Simulation summary

We ran r²SCAN on an O vacancy near the interface of HfO2/SiO2 on Si(001) (model 2) (1.1 Å into amorphous HfO2 from interface 3 (the second SiO2/HfO2 interface), site bonded to 2 Hf + 1 Si) (remark: one site in one model; shallow levels aren't counted; includes a wider rearrangement of the stack; a lower structure may be missing) and found that its stable charge state q for EF = EV (Si) is 2 e and its stable charge state at the Si CBM is 0.00 e.
We ran r²SCAN on a Si vacancy defect near the (001) Si/Al2O3 interface (Si side of interface 1 (upper Si(001) face adjoining Al2O3), depth 4.6 Å, site with 4 Si neighbors) (remark: one site in one model; shallow levels aren't counted; the defect moves or rebonds away from this site; a nearby site is lower; a lower state of another sort isn't counted; includes a wider rearrangement of the stack) and found that its stable charge state q for EF = EV (Si) is 0.00 e and its stable charge state at the Si CBM is -2 e.
When a Si vacancy with added 3 H near the interface of HfO2 on Si(001) (3.1 Å inside the Si from interface 1, where its top (001) surface meets HfO2) is calculated with TASK (remark: one site in one model; shallow levels aren't counted), the stable charge state q for EF = EV (Si) is 1 e and the stable charge state at the Si CBM is -1 e.
When V_O near the interfaces of a ZrO2/SiO2 bilayer on Si(001) (3.7 Å deep in a-ZrO2, measured from interface 3, the 2nd SiO2/ZrO2 interface, 3-fold Zr-coordinated site) is calculated with HISS (remark: one site in one model; shallow levels aren't counted; a lower structure may be missing), the stable charge state q for EF = EV (Si) is 2 e and the stable charge state at the Si CBM is 0.00 e.